DFT results

We ran DFT-PBEsol on La- and H-doped o-HfO2 (Pca2₁), La on 6.25% of cation sites and H on 3.12% of anion sites (unstressed, a single quasi-random Hf30La2O62H2 supercell, uniform P reversal in which polar and spacer layers trade places) (remark: not checked against measurements) and found that its ferroelectric switching barrier is 90.4 meV per formula unit, its energy of the switched state referenced to the as-built state, dopants staying on the same sites is 32.9 meV per formula unit and its Ps along c (ΔP/2) is 50.4 μC/cm².

When (Ca, Nb)-codoped w-GaN with Ca on 33.3% and Nb on 16.7% of cation sites (unstressed, one Ga24Ca16Nb8N48 SQS, +P to −P along the lowest unconstrained path located, 48 f.u. switched) is calculated with r2SCAN+rVV10 (remark: not checked against measurements), the ferroelectric switching barrier is 34.8 meV per formula unit.

We ran r2SCAN+rVV10 on La,Mo-codoped polar orthorhombic ZrO2 (Pca2₁) with 12.5% La and 6.25% Mo on the cation sites (unstressed, one Zr26La4Mo2O64 SQS, +P to −P along the lowest unconstrained path located, 32 f.u. switched) (remark: not checked against measurements; the path passes a structure below both polar states; its saddle is one of uniform reversal) and found that its ferroelectric switching barrier is 2.9 meV per formula unit.

When Fe-substituted wurtzite GaN (4.17% cation-site substitution) (fully relaxed, one Ga46Fe2N48 SQS, uniform switching through the layered hexagonal (P6_3/mmc) structure) is calculated with DFT (LDA) (remark: not checked against measurements), the ferroelectric switching barrier is 463.8 meV per formula unit and the energy of the switched state referenced to the as-built state, dopants staying on the same sites is 0.0 meV per formula unit.

We ran HSE06 on r2SCAN+rVV10 geometries on (Zn, Hf)-codoped w-AlN with Zn on 8.33% and Hf on 8.33% of cation sites (Al40Zn4Hf4N48 SQS (one configuration), (0001) film strained biaxially by -2%, homogeneous +P to -P or reverse switching through the layered hexagonal structure) (remark: not checked against measurements) and found that its ferroelectric switching barrier is 505.9 meV per formula unit.

We ran DFT (r2SCAN) on polar orthorhombic (Pca21) HfO2 with Sn on 6.25% of the cation sites ((111) film at -2% biaxial strain, one quasi-random Hf30Sn2O64 cell, uniform polarization reversal with the polar and spacer layers swapping roles) (remark: not checked against measurements; another path to the same state is lower) and found that its ferroelectric switching barrier is 53.8 meV per formula unit.

When Mg,Ta-codoped polar orthorhombic HfO2 (Pca2₁) with 3.12% Mg and 6.25% Ta on the cation sites (unstressed, one Hf29Ta2MgO64 SQS, uniform polarization inversion, polar → tetragonal → reversed polar) is calculated with DFT (LDA) (remark: not checked against measurements), the ferroelectric switching barrier is 74.5 meV per formula unit, the energy of the switched state referenced to the as-built state, dopants staying on the same sites is -1.5 meV per formula unit and the Ps along c (ΔP/2) is 56.8 μC/cm².

When the polar Pca2₁ phase of HfO2 with 6.25 cat.% Ca and compensating vacancies on 3.12% of O sites ((001) epitaxial film, biaxial strain of 0%, alloy modelled by one Hf30Ca2O62 SQS, spatially uniform switching by oxygen transit through the metal planes, via Pbcm) is calculated with r2SCAN+rVV10 (remark: not checked against measurements), the ferroelectric switching barrier is 156.8 meV per formula unit, the energy of the switched state referenced to the as-built state, dopants staying on the same sites is 0.0 meV per formula unit and the Ps along c (ΔP/2) is 64.7 μC/cm².

We ran r2SCAN+rVV10 on the polar Pca2₁ phase of HfO2 with 6.25 cat.% Gd and compensating vacancies on 1.56% of O sites ((001) epitaxial film, biaxial strain of +3%, alloy modelled by one Hf30Gd2O63 SQS, spatially uniform switching by oxygen transit through the metal planes, via Pbcm) (remark: not checked against measurements) and found that its ferroelectric switching barrier is 169.7 meV per formula unit, its energy of the switched state referenced to the as-built state, dopants staying on the same sites is 5.5 meV per formula unit and its Ps along c (ΔP/2) is 72.9 μC/cm².

We ran DFT (LDA) on the polar Pca2₁ phase of Hf0.25Zr0.75O2 with 12.5 cat.% Ga and compensating vacancies on 3.12% of O sites (no applied stress, one quasirandom Zr21Hf7Ga4O62 supercell, single-domain homogeneous reversal, Pbcm-mediated, O crossing from one side of the cation planes to the other) (remark: not checked against measurements; the polar phase is strongly distorted; includes an atom's hop to another site) and found that its ferroelectric switching barrier is 133.3 meV per formula unit, its energy of the switched state referenced to the as-built state, dopants staying on the same sites is 18.7 meV per formula unit and its Ps along c (ΔP/2) is 76.7 μC/cm².

We ran DFT (r2SCAN) on the polar Pca2₁ phase of Hf0.25Zr0.75O2 with 6.25 cat.% Y and compensating vacancies on 1.56% of O sites (no applied stress, one quasirandom Zr23Hf7Y2O63 supercell, single-domain homogeneous reversal, Pbcm-mediated, O crossing from one side of the cation planes to the other) (remark: not checked against measurements) and found that its ferroelectric switching barrier is 150.2 meV per formula unit, its energy of the switched state referenced to the as-built state, dopants staying on the same sites is 3.1 meV per formula unit and its Ps along c (ΔP/2) is 67.5 μC/cm².

We ran DFT-PBEsol on the polar Pca2₁ phase of HfO2 with 12.5 cat.% La and compensating vacancies on 3.12% of O sites ((001) epitaxial film, biaxial strain of +2%, alloy modelled by one Hf28La4O62 SQS, spatially uniform switching by oxygen transit through the metal planes, via Pbcm) (remark: not checked against measurements; the polar phase is strongly distorted; includes an atom's hop to another site) and found that its ferroelectric switching barrier is 172.4 meV per formula unit, its energy of the switched state referenced to the as-built state, dopants staying on the same sites is 43.9 meV per formula unit and its Ps along c (ΔP/2) is 78.0 μC/cm².

We ran HSE06 on r2SCAN+rVV10 geometries on the polar Pca2₁ phase of Hf0.5Zr0.5O2 with 3.12 cat.% Zn and compensating vacancies on 1.56% of O sites ((001) film, -2% biaxial strain, Zr16Hf15ZnO63 SQS cell, homogeneous polarization switching via the tetragonal phase) (remark: not checked against measurements) and found that its ferroelectric switching barrier is 46.7 meV per formula unit.